DFT results

| Compound | Functional | Remark | Bond dissociation energy at 0 K [eV] |
|---|---|---|---|
| gas-phase dissociation Zr(OMe)3(OSiMe3) → Zr(OMe)2(OSiMe3) + OCH3 | r²SCAN-D4//ωB97X-D3(BJ) | not checked against measurements | 4.65 |